DFT results

## Mo2Cr3Fe (R-3m), at 8 GPa
HSE06 results
lowest ω_opt(Γ) (< 0 if imaginary): 120.7 cm-1

## K3NaN4Cl2 (No. 8)
HSEsol results
average volume per atom: 21.3 Å³ per atom

## CsRbSb2F8 (No. 5)
r2SCAN results
lowest ω_opt(Γ) (< 0 if imaginary): 26.57 cm-1
average ε∞: 2.285
directionally averaged long-wavelength refractive index: 1.512

## CsKH2I4 (No. 97)
r2SCAN results
average volume per atom: 39.5 Å³ per atom